With PBEsol, we obtain for Ge₂Sc [Cmcm, orthorhombic] a lattice constant a of 3.853 Å, a lattice constant b of 14.64 Å, a lattice constant c of 3.779 Å, a density of 5.928 g/cm³, a mean distance to the nearest neighbour of 2.677 Å and a shortest distance between two atoms of 2.566 Å.